PBEsol ΔSCF on r²SCAN+rVV10 geometries predicts that an N atom (bonded to 2 C and Ta, and to Ir of the surface; one of 2 alike) of intact adsorbed Ta(NtBu)(NEt2)3 on bare Ir(111) (coverage 0.63 per nm²) (remark: not checked against measurements) has a core-level N 1s binding-energy shift (relative to N bonded to 2 C and Ta in gaseous Ta(NtBu)(NEt2)3, after adding the adsorbate-free surface's work function) of 0.87 eV.